{"formula": "model Ru native oxide: disordered RuO₂ overlayer on Ru(0001), 3.8 OH per nm²", "case": "reaction C3H9OSi* + H2 → C3H10OSi + H* at a full inhibitor layer of (dimethylamino)trimethylsilane (bound by SiMe3(NMe2) + H* → SiC3H9* + C2H7N; 2.5 per nm²), 1.57 nm² cell, gas at 10 Pa", "xc": "transition-state theory on optB88-vdW//r²SCAN+rVV10", "remark": "r2SCAN+rVV10 missed its lab check on layers' densities and losses; an unconfirmed saddle; its electronic state is in doubt; one patch of a glass that a learned potential made; the saddle covers only part of the step; the top comes before the co-reactant splits; with estimated vibrations", "log10 of the reverse rate constant in s⁻¹ at 250 °C": 6.2, "log10 of the fraction of impinging molecules that react at 250 °C": -6.2}
{"formula": "clean TiN(100)", "case": "reaction [C4H9S]* + InMe3 → Me* + [C4H9S]InMe2 (InMe3 = trimethylindium) at a full inhibitor layer of butanethiol (bound by BuSH → C4H9S* + ½ H2; 5.6 per nm²), less one molecule per cell,, 1.78 nm² cell, gas at 10 Pa", "xc": "transition-state theory on r²SCAN+rVV10", "remark": "not checked against measurements; from a constrained structure, not a true saddle; in the adsorbed product the ligand only bridges to the surface; the products lie above the transition state; the reference layer relaxed to a lower form; the top may be a constrained point on the way into the layer; with estimated vibrations", "log10 of the reverse rate constant in s⁻¹ at 250 °C": 10.4}
{"formula": "W(110) (clean surface)", "case": "reaction MoCp2H2 → MoH(C5H5)2* + H* (MoCp2H2 = bis(cyclopentadienyl)dihydridomolybdenum) at a full inhibitor layer of aniline (bound by aniline → C6H6N* + ½ H2; 2.7 per nm²), 1.48 nm² cell, gas at 10 Pa", "xc": "transition-state theory on rev-vdW-DF2//r²SCAN+rVV10", "remark": "not checked against measurements; a higher saddle may lie on the way; a spectator ligand has slipped on or left its metal; from a constrained structure, not a true saddle; other bonds change too; the inhibitors move aside, over an unknown barrier; the top may be a constrained point on the way into the layer; with estimated vibrations", "log10 of the reverse rate constant in s⁻¹ at 250 °C": 12.8}
{"formula": "a-Si₃N₄ with an areal density of 4.3 per nm² for NH₂ and 4.3 per nm² for NH", "case": "reaction [C4H10O3Si]H* + MoCl5 → [C4H10O3Si]MoCl4* + HCl at a full inhibitor layer of butyltrihydroxysilane (bound by Si(nBu)(OH)3 + NH2* → SiC4H11O3* + NH3; 3.4 per nm²), 1.16 nm² cell, gas at 10 Pa", "xc": "transition-state theory on optB88-vdW//r²SCAN+rVV10", "remark": "not checked against measurements; from a constrained structure, not a true saddle; its edge-sharing tetrahedra may be unusually reactive; one patch of a glass that a learned potential made; the slab has a lower form; with estimated vibrations", "log10 of the reverse rate constant in s⁻¹ at 400 °C": 10.5, "log10 of the fraction of impinging molecules that react at 400 °C": -7.4}
{"formula": "amorphous HfO₂ surface with an OH density of 6.7 nm⁻²", "case": "reaction O-H* + HfCp(NMe2)3 → O-Hf(C5H5)(NMe2)2* + HNMe2 (HfCp(NMe2)3 = (cyclopentadienyl)tris(dimethylamido)hafnium) at a full inhibitor layer of acetic acid (bound by AcOH + OH* → C2H3O2* + H2O; 6.7 per nm²), less one molecule per cell,, 1.19 nm² cell, gas at 10 Pa", "xc": "transition-state theory on optB88-vdW//r²SCAN+rVV10", "remark": "not checked against measurements; a surface atom is drawn up, over an unknown barrier; from a constrained structure, not a true saddle; one patch of a glass that a learned potential made; other bonds change too; the inhibitors move aside, over an unknown barrier; the top may be a constrained point on the way into the layer; with estimated vibrations", "log10 of the reverse rate constant in s⁻¹ at 250 °C": -4.5}
{"formula": "amorphous Al₂O₃ surface with an OH density of 7.2 nm⁻²", "case": "reaction acetone → acetone* (bound by its C and its O, with one of the surface's OH pulled off it and onto the C in the product's settled form), 1.11 nm² cell, gas at 10 Pa", "xc": "transition-state theory on ωB97M-V//r²SCAN+rVV10", "remark": "r2SCAN+rVV10 missed its lab check on sticking probabilities; a lower path may exist; one patch of a glass that a learned potential made; the slab has a lower form", "log10 of the reverse rate constant in s⁻¹ at 250 °C": 5.6}
{"formula": "Cu(100) (clean surface)", "case": "reaction MoCl5 → MoCl4* + Cl* at a full inhibitor layer of (dimethylamino)trimethylsilane (bound by SiMe3(NMe2) → SiC5H14N* + ½ H2; 2.0 per nm²), 1.01 nm² cell, gas at 10 Pa", "xc": "transition-state theory on r²SCAN+rVV10", "remark": "not checked against measurements; an unconfirmed saddle; with estimated vibrations", "log10 of the reverse rate constant in s⁻¹ at 400 °C": 7.3, "log10 of the fraction of impinging molecules that react at 400 °C": 0.0}
{"formula": "pristine C54-TiSi₂(001)", "case": "reaction [C2H3O2]* + Hf(NMe2)4 → NMe2* + [C2H3O2]Hf(NMe2)3* (Hf(NMe2)4 = tetrakis(dimethylamido)hafnium) at a full inhibitor layer of acetic acid (bound by AcOH → C2H3O2* + H*; 3.2 per nm²), 1.57 nm² cell, gas at 10 Pa", "xc": "transition-state theory on rev-vdW-DF2//r²SCAN+rVV10", "remark": "not checked against measurements; from a constrained structure, not a true saddle; the slab has a lower form; with estimated vibrations", "log10 of the reverse rate constant in s⁻¹ at 250 °C": 11.3}
{"formula": "Si(100)-(2×1), with one H on each dimer atom, carrying the product of Si-H* + MoO2Cl2 → Si-MoO2Cl* + HCl (with one of its O inserted into a bond of the surface)", "case": "reaction MoOCl(μ-O)* + H2 → MoHCl(OH)(μ-O)*, 1.18 nm² cell, gas at 10 Pa", "xc": "transition-state theory on HSE06-D3(BJ)//r²SCAN+rVV10", "remark": "not checked against measurements; a barrierless path may exist; a spin crossing wasn't calculated; its electronic state is in doubt; the path runs on past a lower product; the path was followed in a higher electronic state; the precursor's own reaction is doubtful", "log10 of the reverse rate constant in s⁻¹ at 250 °C": 1.7}
{"formula": "Pt(111) (clean surface)", "case": "reaction C6H17N2Si* → CH2* + C5H15N2Si* at a full inhibitor layer of bis(dimethylamino)dimethylsilane (bound by SiMe2(NMe2)2 → SiC6H17N2* + ½ H2; 1.2 per nm²), 1.67 nm² cell", "xc": "transition-state theory on optB88-vdW//r²SCAN+rVV10", "remark": "r2SCAN+rVV10 missed its lab check on layers' densities and losses; the products may lie far above their lowest places; with estimated vibrations", "log10 of the reverse rate constant in s⁻¹ at 250 °C": 1.7}
{"formula": "bare Mo(110)", "case": "reaction Ru(cymene)(chd) → C16H21Ru* + H* (by C-H scission; Ru(cymene)(chd) = (1,3-cyclohexadiene)(p-cymene)ruthenium), 1.12 nm² cell, gas at 10 Pa", "xc": "transition-state theory on r²SCAN+rVV10", "remark": "this method missed its lab check on sticking probabilities; crowded by its periodic images", "log10 of the reverse rate constant in s⁻¹ at 250 °C": 10.0, "log10 of the fraction of impinging molecules that react at 250 °C": 0.0}
{"formula": "Ru(0001) (clean surface)", "case": "reaction Ru(tmm)(CO)3 → Ru(tmm)(CO)2* + CO* (Ru(tmm)(CO)3 = tricarbonyl(trimethylenemethane)ruthenium) at a full inhibitor layer of (3-aminopropyl)triethoxysilane (bound by APTES → SiC9H22NO3* + ½ H2; 1.3 per nm²), less one molecule per cell,, 1.57 nm² cell, gas at 10 Pa", "xc": "transition-state theory on r²SCAN+rVV10", "remark": "not checked against measurements; from a constrained structure, not a true saddle; with estimated vibrations", "log10 of the reverse rate constant in s⁻¹ at 250 °C": 11.4, "log10 of the fraction of impinging molecules that react at 250 °C": 0.0}